DFT results

At the r2SCAN level, NaErO2 [R-3m] shows a number of electrons in occupied 5d states per Er atom of 1.3, a normalized first moment of the occupied Er 5d projected density of states about the VBM of -1.81 eV, a number of electrons in occupied 2p states per O atom of 5.0 and a normalized first moment of the occupied O 2p projected density of states about the VBM of -1.20 eV. At the r2SCAN level, Ti3PtC [#167] shows a number of electrons in occupied 3d states per Ti atom of 2.8, a mean energy of the filled titanium 3d states measured from the Fermi level of -2.41 eV, a number of electrons in occupied 5d states per Pt atom of 8.8, a mean energy of the filled platinum 5d states measured from the Fermi level of -4.07 eV, a number of electrons in occupied 2p states per C atom of 3.5 and a mean energy of the filled carbon 2p states measured from the Fermi level of -3.64 eV. According to r2SCAN+rVV10, C12H16Cl4N2Pd [#12] has a number of electrons in occupied 2p states per N atom of 3.4, a normalized first moment of the occupied N 2p projected density of states about the VBM of -7.27 eV, a number of electrons in occupied 1s states per H atom of 0.6, a normalized first moment of the occupied H 1s projected density of states about the VBM of -6.23 eV, a number of electrons in occupied 4d states per Pd atom of 8.8 and a normalized first moment of the occupied Pd 4d projected density of states about the VBM of -1.29 eV. According to r2SCAN, BaPtV2O8 [#147] has a number of electrons in occupied 5p states per Ba atom of 5.9, a normalized first moment of the occupied Ba 5p projected density of states about the VBM of -10.77 eV, a number of electrons in occupied 5d states per Pt atom of 7.4, a normalized first moment of the occupied Pt 5d projected density of states about the VBM of -3.58 eV, a number of electrons in occupied 3d states per V atom of 3.0 and a normalized first moment of the occupied V 3d projected density of states about the VBM of -3.43 eV. According to r2SCAN, Ba2Pd3PtIn4 [P-4m2] has a number of electrons in occupied 5s states per In atom of 1.4, a mean energy of the filled indium 5s states measured from the Fermi level of -5.51 eV, a number of electrons in occupied 5p states per In atom of 2.1 and a mean energy of the filled indium 5p states measured from the Fermi level of -2.52 eV. At the r2SCAN level, PbTaS2 [#194] shows a number of electrons in occupied 6s states per Pb atom of 1.8, a mean energy of the filled lead 6s states measured from the Fermi level of -8.23 eV, a number of electrons in occupied 6p states per Pb atom of 2.0, a number of electrons in occupied 5d states per Ta atom of 4.0, a number of electrons in occupied 3p states per S atom of 4.5 and a mean energy of the filled sulfur 3p states measured from the Fermi level of -3.97 eV. According to r2SCAN, Pd7GeSb2 [I4/mmm] has a number of electrons in occupied 4d states per Pd atom of 9.3, a mean energy of the filled palladium 4d states measured from the Fermi level of -3.30 eV, a number of electrons in occupied 4s states per Ge atom of 1.5, a mean energy of the filled germanium 4s states measured from the Fermi level of -8.97 eV, a number of electrons in occupied 4p states per Ge atom of 2.6 and a mean energy of the filled germanium 4p states measured from the Fermi level of -4.47 eV. According to r2SCAN, HfZr2N [#71] has a number of electrons in occupied 5d states per Hf atom of 2.7, a mean energy of the filled hafnium 5d states measured from the Fermi level of -2.02 eV, a number of electrons in occupied 4d states per Zr atom of 2.9, a mean energy of the filled zirconium 4d states measured from the Fermi level of -1.77 eV, a number of electrons in occupied 2p states per N atom of 4.1 and a mean energy of the filled nitrogen 2p states measured from the Fermi level of -5.11 eV. At the r2SCAN+U level, Ca2PtPuO6 [#12] shows a number of electrons in occupied 2p states per O atom of 4.8 and a normalized first moment of the occupied O 2p projected density of states about the VBM of -3.79 eV. At the r2SCAN+U level, Cs2CrIF6 [#139] shows a number of electrons in occupied 2p states per F atom of 5.6 and a normalized first moment of the occupied F 2p projected density of states about the VBM of -3.80 eV. At the r2SCAN+rVV10 level, SbTeAt [#12] shows a number of electrons in occupied 5p states per Te atom of 4.1, a normalized first moment of the occupied Te 5p projected density of states about the VBM of -2.38 eV, a number of electrons in occupied 6p states per At atom of 5.2 and a normalized first moment of the occupied At 6p projected density of states about the VBM of -1.72 eV. At the r2SCAN+rVV10 level, Rb2LiCmCl6 [#225] shows a number of electrons in occupied 4p states per Rb atom of 6.0, a normalized first moment of the occupied Rb 4p projected density of states about the VBM of -9.16 eV, a number of electrons in occupied 6d states per curium atom of 1.8, a number of electrons in occupied 5f states per curium atom of 7.1, a centroid of the occupied Cm 5f PDOS (VBM set to zero) of -1.11 eV and a number of electrons in occupied 3p states per Cl atom of 5.6.